Task: estimate the r²SCAN+rVV10 result for the reaction In* + 3 CF3COOH(g) → In vacancy holding 3 H + In(CF3COO)3(g) at a top In atom (originally bonded to 5 O) on bare bixbyite In2O3(111) (1.78 nm² cell) (remark: this method missed its lab check on which materials etch).
Answer: overall reaction energy per atom removed -0.83 eV